When Al substituting for Zn in ZnSb2 (P43212) (1 in 8) is calculated with r2SCAN meta-GGA, the computed energy gap between occupied and unoccupied states is 0.000 eV.
When P substituting for O (3-fold site) in Sr2InSbO6 (C2/m) (1 in 18) is calculated with SevenNet-0 (machine-learned potential), the ΔE_sub is 5.61 eV.
When Al5GaP5As (P1, no. 1) is calculated with QSGW, the computed electronic band gap is 2.30 eV.
We ran r2SCAN meta-GGA on the (010) surface plane of Sr4BiBr5 (C2/m, no. 12) (9.2 Å slab) and found that its ionisation energy is 3.80 eV.
We ran GGA-PBEsol on FePd2Ni6 (C2/m, no. 12) and found that its lowest optical phonon frequency at Γ (imaginary shown as negative) is 137.1 cm⁻¹.
We ran r2SCAN meta-GGA on the (0001) surface plane of Ni3Ge2 (R-3m, no. 166) (18.3 Å slab) and found that its electronic DOS in a window of about ±0.2 eV centered on the Fermi energy is 0.574 states/eV per atom.
When a (100) film of SrPtAuSn2 (about 9 Å thick (on the ordered crystal's own axes)) is calculated with r2SCAN meta-GGA (remark: doubtful), the electronic DOS in a window of about ±0.2 eV centered on the Fermi energy is 0.505 states/eV per atom.
When the (010) surface of Cd2HgSe2Te (Cm) (11.0 Å film) is calculated with Stillinger-Weber (force field), the surface energy σ is 0.62 J m-2.
When a Bi atom occupying a Sn lattice site (9-fold site) in La10Sn4O3 (I4/mmm, no. 139) (on 1 of 8 sublattice sites) is calculated with r²SCAN+SOC (remark: doubtful: it includes the strain energy of another functional's geometry), the ΔE_sub is -0.26 eV.
When an Ag atom occupying a Mg lattice site in MgSO4 (Pmn21, no. 31) (on 1 of 4 sublattice sites) is calculated with HSE06 hybrid DFT, the net spin magnetisation per cell is 1 Bohr magnetons and the largest on-site spin moment is 0.566 Bohr magnetons.
We ran GGA-PBEsol on Pt substituting for Au in Au2Sn3 (R-3c) (1 in 12) and found that its ΔE_sub is -0.77 eV.
We ran r2SCAN meta-GGA on a neutral Zr vacancy (11-fold site) in Zr6Al2P (P-62m, no. 189) (relative to the pure elements, supercell of 27 atoms) and found that its formation energy E_f is 3.23 eV.